Formula & Space group & Theory & Result \\
\hline
CsMn4Cl9 & I41/a & r²SCAN+U+rVV10 & r.m.s. amplitude of thermal vibration of Cs along the c-axis at T = 298 K 0.171 angstrom; 298 K rms displacement ⟨u_⊥c²⟩^(1/2) of cesium atoms 0.170 angstrom; r.m.s. amplitude of thermal vibration of Mn along the c-axis at T = 298 K 0.130 angstrom; 298 K rms displacement ⟨u_⊥c²⟩^(1/2) of manganese atoms 0.133 angstrom; r.m.s. amplitude of thermal vibration of Cl along the c-axis at T = 298 K 0.132 angstrom; 298 K rms displacement ⟨u_⊥c²⟩^(1/2) of chlorine atoms 0.135 angstrom \\
PdMn2Cs4F12 & No. 141 & r²SCAN+U & r.m.s. amplitude of thermal vibration of F along the c-axis at T = 298 K 0.158 angstrom; 298 K rms displacement ⟨u_⊥c²⟩^(1/2) of fluorine atoms 0.144 angstrom \\
dicalcium silicate & No. 14 & r²SCAN & √⟨u_a²⟩ of O at 298 K 0.088 angstrom; r.m.s. amplitude of vibration of oxygen parallel to the b axis at 298 K 0.089 angstrom; r.m.s. amplitude of thermal vibration of O along the c-axis at T = 298 K 0.091 angstrom \\
CoCu2Ba2O2S2 & No. 139 & r²SCAN & r.m.s. amplitude of thermal vibration of Ba along the c-axis at T = 298 K 0.087 angstrom; 298 K rms displacement ⟨u_⊥c²⟩^(1/2) of barium atoms 0.083 angstrom; r.m.s. amplitude of thermal vibration of Cu along the c-axis at T = 298 K 0.123 angstrom; 298 K rms displacement ⟨u_⊥c²⟩^(1/2) of copper atoms 0.145 angstrom; r.m.s. amplitude of thermal vibration of Co along the c-axis at T = 298 K 0.092 angstrom; 298 K rms displacement ⟨u_⊥c²⟩^(1/2) of cobalt atoms 0.072 angstrom \\